We ran optB88-vdW//rev-vdW-DF2 on SiBr2CH3_ads → SiBrCH3_ads + Br_ads on silicon-terminated TiSi2(111) with the C54 structure (remark: the same calculation in rev-vdW-DF2 missed its lab check) and found that its energy barrier for the surface reaction from the adsorbed initial state is 0.10 eV.

We ran rev-vdW-DF2 on SiI2CH2CHCH2(ads) → CH2CHCH2(ads) + SiI2(ads) on PtSi(011) with Si termination, axes b < a < c (remark: this method missed its lab check; a lower path, on which other bonds change too, may exist) and found that its energy barrier for the surface reaction from the adsorbed initial state is 1.37 eV.

When the reaction cyclo[CH2CH2CH2CH2CH]* → cyclo[CH2CH2CH2CHCH]* + H* on Al-terminated Al3Ti(110) is calculated with rev-vdW-DF2 (remark: this method missed its lab check), the energy barrier for the surface reaction from the adsorbed initial state is 1.03 eV.

We ran optB88-vdW//rev-vdW-DF2 on the elementary step SiH2N(CH3)2* + * → SiHN(CH3)2* + H* on CoSi2(111) with Si termination (remark: the same calculation in rev-vdW-DF2 missed its lab check) and found that its energy barrier for the surface reaction from the adsorbed initial state is 0.64 eV.

We ran RPBE//rev-vdW-DF2 on the reaction CH3CHCH2* → CH2CHCH2* + H* on Ni-terminated δ-Ni2Si(100) (axes b < a < c) and found that its energy barrier for the surface reaction from the adsorbed initial state is 0.82 eV and its E_a,app (from the gas-phase reactant) is 0.20 eV.

We ran optB88-vdW//rev-vdW-DF2 on SiClN(CH3)2(a) → SiN(CH3)2(a) + Cl(a) on Ti5Si3(0001)-Si/Ti (remark: the same calculation in rev-vdW-DF2 missed its lab check; the program warned about an electronic state) and found that its energy barrier for the surface reaction from the adsorbed initial state is 1.18 eV.

When the dissociation of adsorbed CH2C(O)CHC(CH2)O into adsorbed CH2C(O)CHC(CH)O and H on Mo(321) is calculated with optB88-vdW//rev-vdW-DF2 (remark: the same calculation in rev-vdW-DF2 missed its lab check), the energy barrier for the surface reaction from the adsorbed initial state is 0.58 eV.

We ran rev-vdW-DF2 on the reaction Ni(tmeda)(C2H5)Cl* → Ni(tmeda)Cl* + C2H5* on Al/Ni-terminated NiAl(110) (tmeda: tetramethylethylenediamine) (remark: this method missed its lab check) and found that its energy barrier for the surface reaction from the adsorbed initial state is 0.92 eV.

We ran rev-vdW-DF2 on Al(CH3)2ClF(a) → Al(CH3)2Cl(a) + F(a) on RhAl(110)-Al/Rh (remark: this method missed its lab check; only an estimate, as no saddle converged) and found that its energy barrier for the surface reaction from the adsorbed initial state is 0.90 eV.

When the reaction AlCpCl2* → AlCpCl* + Cl* on Al/Co-terminated CoAl(110) is calculated with RPBE//rev-vdW-DF2, the energy barrier for the surface reaction from the adsorbed initial state is 0.11 eV and the E_a,app (from the gas-phase reactant) is -1.19 eV.

When the dissociation of adsorbed SiHCl3 into adsorbed SiCl3 and H on Rh(211) is calculated with RPBE//rev-vdW-DF2 (remark: it probably has a faster way to split; further bonds break past the saddle; the reactant is unbound in this method, so this means little), the energy barrier for the surface reaction from the adsorbed initial state is 0.27 eV.

When the reaction Ti(CH3CH(CH3)O)(NH)* → Ti(CH3CH(CH3)OH)N* on N/Ti-terminated TiN(100) is calculated with r2SCAN+rVV10//rev-vdW-DF2 (remark: the same calculation in rev-vdW-DF2 missed its lab check), the energy barrier for the surface reaction from the adsorbed initial state is 2.46 eV.

We ran optB88-vdW//rev-vdW-DF2 on the reaction Ir(CH2CHCHCH2)(Cp)* → Ir(cyclo[CCHCHCHCH])(CH2CHCHCH2)* + H* on Ir(111) (remark: the same calculation in rev-vdW-DF2 missed its lab check) and found that its energy barrier for the surface reaction from the adsorbed initial state is 0.55 eV and its E_a,app (from the gas-phase reactant) is -0.51 eV.

When Ru(acac)(CO)2* → Ru(CO)2* + acac* on Ru(0001) (acac: acetylacetonate) is calculated with rev-vdW-DF2 (remark: this method missed its lab check), the energy barrier for the surface reaction from the adsorbed initial state is 0.94 eV.

We ran optB88-vdW//rev-vdW-DF2 on the reaction SiH3OCH(CH2N(CH3)2)(CH3)* → SiH2OCH(CH2N(CH3)2)(CH3)* + H* on Ni/Si-terminated NiSi(111) (remark: the same calculation in rev-vdW-DF2 missed its lab check; the saddle has no imaginary mode on a rigid slab; it probably has a faster way to split; DFT didn't follow the whole path) and found that its energy barrier for the surface reaction from the adsorbed initial state is 1.00 eV and its E_a,app (from the gas-phase reactant) is -0.23 eV.

When the reaction SiCl2(CH3)2* → SiCl2CH3* + CH3* on W(110) is calculated with r2SCAN+rVV10//rev-vdW-DF2 (remark: the same calculation in rev-vdW-DF2 missed its lab check; a lower path, on which other bonds change too, may exist), the energy barrier for the surface reaction from the adsorbed initial state is 0.69 eV and the E_a,app (from the gas-phase reactant) is -0.15 eV.